DFT results

Within r2SCAN, ε-Cu3Sb (Pmmn) is found to have a net magnetic moment of 0.0 μB per atom.

Within PBEsol, Ti39S40 (Cm, monoclinic) is found to have a net magnetic moment of 0.0 μB per atom.

the cubic In2ZnS4(210) surface (Fd-3m, cubic) (against: water) was studied in band alignment (HSE06, as a correction to r²SCAN+rVV10) (remark: edges about 0.9 eV deeper on a face of like energy), where its margin for making hydrogen at pH 7 by HSE06 equals -0.38 eV, its margin for making oxygen at pH 7 by HSE06 equals 1.59 eV and its limiting margin for splitting neutral water by HSE06 equals -0.38 eV.

Within PBEsol, In2Pd6B (P6_3mc, hexagonal) is found to have a volume of 15 Å³ per atom.

WNiPt (C2/c) was studied in r2SCAN, where its shear modulus equals 121 GPa and its Young's modulus equals 318 GPa.

Hg3Cu (P6_3/mcm, hexagonal) was studied in r²SCAN+D3, where its shear modulus equals 11.5 GPa and its Young's modulus equals 31.9 GPa.

Mo3Lu (P4/nmm, tetragonal) was studied in r2SCAN, where its formation energy equals 0.1 eV per atom.

Ca2Be13N10 (C2) was studied in r²SCANh, where its volume equals 8 Å³ per atom.

Within PBEsol, the PbTi2B2(0001) surface (P-6m2, hexagonal) is found to have a work function of 4.6 eV.

Mg3Ge2O9H4 (P31m, trigonal) was studied in r²SCAN+rVV10, where its density equals 3.26 g/cm³, its energy above competing phases equals -3 meV/atom and its cohesive energy equals 4.75 eV/atom.

Ta2CuN (P63/mmc) was studied in r2SCAN, where its formation energy equals -0.5 eV per atom.

Within r²SCAN+rVV10, Ga2CuRh (Cmme, orthorhombic) is found to have a volume of 13 Å³ per atom.

Within r2SCAN, Ti4CsO8 (C2/m, monoclinic) is found to have a mean surface energy of the equilibrium shape of 0.51 J/m², a share of the equilibrium shape on its main form of face of 45 %, a flatness of the equilibrium shape of 2.35, an elongation of the equilibrium shape of 1.52, a sphericity of the equilibrium shape of 0.76 and a formation energy of a 5 nm particle of -3.106 eV per atom.

Within r2SCAN, HfSrTeO6 (P312, trigonal) is found to have a formation energy of -2.6 eV per atom.

NaAcMg4Zn12N12 (R3) was studied in r²SCANh, where its formation energy equals -0.3 eV per atom.

YSc2O4 (Cmcm) was studied in r2SCAN, where its formation energy equals -3.6 eV per atom.